Simulation summary

formula	symmetry	system	method	theoretical band-gap energy [eV]
Ag2PdSn	Pm	uniaxially strained by -2% along [001]	PBE	0.00